FeB-type titanium monosilicide (Pnma, #62) was studied in PET-OMAD-S (machine-learned potential), where its atomic volume equals 15 A^3/atom.
zinc silicon nitride (R3̄m, #166) (+1% [112̄0] uniaxial strain) was studied in DFT-HSE06, where its calculated lowest direct bandgap equals 4.196 eV.
Within DFT-PBEsol, LaLuCu₂O₂Se₂ (P4mm, #99) is found to have a formation energy from the elements of -2.0 eV atom⁻¹.
Cu₂CdGeSeTe₃ (Cm, #8) (biaxially strained by +1.5% in the (001) plane) was studied in LAK, where its calculated lowest direct bandgap equals 0.266 eV.
Within rVV10, Sb₄Se₃ (R3̄m, #166) (at p = 2 GPa) is found to have an atomic volume of 28 A^3/atom.
Within DFT-r2SCAN, SnSi2Ge3 (Cm) (-2% biaxial strain in the (001) plane) is found to have an a-axis lattice constant of 13.17 angstrom, a lattice parameter b of 3.971 angstrom, a lattice parameter c of 5.796 angstrom, a density ρ of 4.743 g cm⁻³, a mean nearest-neighbor separation of 2.405 angstrom and a distance from tin to the closest atom in its first coordination shell of 2.578 angstrom.
Ti₂Mo₂S₅Te₃ (P3m1, #156) (uniaxial [11̄00] strain of +2.25%, laterally clamped) was studied in rVV10, where its lowest zone-center optical phonon frequency (negative if imaginary) equals 12.72 cm-1.
Mg₂ZnSeTe₂ (I4̄m2, #119) was studied in DFT-r2SCAN, where its atomic volume equals 29 A^3/atom.
Within r2SCAN+rVV10, hafnium monosilicide (Fm3̄m, #225) (remark: doubtful: it includes the strain energy of another functional's geometry) is found to have a formation energy from the elements of -0.6 eV atom⁻¹. Experiment gives HfSi (Pnma) a formation enthalpy of -142.26 kJ/mol.
Within DFT-r2SCAN, Zn₂Ga₂Sn₂Sb₅As (C2, #5) is found to have a formation energy from the elements of -0.1 eV atom⁻¹.
Sr₃MgN (Pm3̄m, #221) was studied in HSE12+SOC, where its electronic DOS in a window of about ±0.2 eV centered on the Fermi energy equals 0.563 states/eV per atom.
WNbSi (Pmmn, #59) was studied in DFT-r2SCAN, where its electronic DOS in a window of about ±0.2 eV centered on the Fermi energy equals 0.476 states/eV per atom, its Drude plasma energy ħω_p averaged over directions equals 4.130 eV and its direction-averaged ρλ equals 14.13 10⁻¹⁶ Ω m².
HfNbC₂ (R3̄m, #166) was studied in HSEsol, where its electronic DOS in a window of about ±0.2 eV centered on the Fermi energy equals 0.268 states/eV per atom and its ⟨v_F⟩ equals 7.557 10⁵ m/s.
Be₂CuGaS₄ (I4̄2m, #121) was studied in DFT-r2SCAN, where its formation energy from the elements equals -1.0 eV atom⁻¹.
BiRhCl₆ (C2, #5) (lattice parameters set to BiRhBr₆ values) was studied in HSE06+D3(BJ) (remark: without LO-TO splitting), where its ω_max(Γ) equals 312 cm-1.
Within DFT (LDA), Ta₄Pd₅Au (Cmmm, #65) (remark: doubtful: it includes the strain energy of another functional's geometry) is found to have a formation energy from the elements of -0.3 eV atom⁻¹.